Calculated properties

G0W0@ωB97X-D3(BJ)//ωB97X-D3(BJ) run on gaseous Rh(Me-amd)2, name: bis(N,N'-dimethylacetamidinato)rhodium (remark: not checked against measurements) finished: binding energy of occupied level 31 (counted from the highest, with levels of like energy grouped) = 26.1 eV, binding energy of occupied level 32 (counted from the highest, with levels of like energy grouped) = 28.7 eV
G0W0@ωB97X-D3(BJ)//ωB97X-D3(BJ) run on gaseous Ru(Me-amd)2, name: bis(N,N'-dimethylacetamidinato)ruthenium (remark: not checked against measurements) finished: binding energy of occupied level 31 (counted from the highest, with levels of like energy grouped) = 26.2 eV, binding energy of occupied level 32 (counted from the highest, with levels of like energy grouped) = 28.8 eV